Computed values

According to one-shot HSE06 on r2SCAN+rVV10 orbitals and geometries, a substrate-free HfO2 film with a thickness of 5 cation layers, cut parallel to the (111) plane of the polar Pca21 crystal (slab at -3% equibiaxial strain, polar axis along [001], coverage of 1 OH⁻ (positive face) and 1 H⁺ (negative face) per 42 Å²) (remark: not checked against measurements; sensitive to the arrangement of H; the k-mesh can miss a band edge) has an ionization energy (IE) of the surface toward which the polarization points of 7.32 eV, an ionization energy of the negative polar surface of 7.28 eV, an electron affinity (positive polarization face) of 1.42 eV, a depth of the conduction band minimum below the vacuum level of the negative polar face of 1.38 eV and a calculated electronic band gap (counting any surface states) of 5.90 eV.
According to one-shot HSE06 on r2SCAN+rVV10 orbitals and geometries, a substrate-free Hf0.5Zr0.5O2 film with a thickness of 8 cation layers, cut parallel to the (011) plane of the polar Pca21 crystal (in-plane cell relaxed, areas from the as-cut cell, no adsorbates, polar axis along [001], Hf and Zr on alternating planes, faces identified by the as-cut polarization) (remark: not checked against measurements; the film left that phase as it relaxed, and what it became depends on the search; the k-mesh can miss a band edge) has an ionization energy (IE) of the surface toward which the polarization points of 7.61 eV, an ionization energy of the negative polar surface of 7.61 eV, an electron affinity (positive polarization face) of 1.98 eV, a depth of the conduction band minimum below the vacuum level of the negative polar face of 1.98 eV and a calculated electronic band gap (counting any surface states) of 5.63 eV.
According to r2SCAN+rVV10, a slab model of the tetragonal ZrO2 (001) surface (P42/nmc, free-standing, 6 cation layers) (top and bottom surfaces each with 1 H2O added per 26 Å², Miller indices of the 3.6 × 3.6 × 5.2 Å cell) (remark: not checked against measurements; the film left that phase as it relaxed, and what it became depends on the search; sensitive to the arrangement of H; the k-mesh can miss a band edge) has an IP (average of both sides) of 7.13 eV, a depth of the conduction band minimum below the vacuum level, averaged over both faces of 2.69 eV and a calculated electronic band gap (counting any surface states) of 4.44 eV.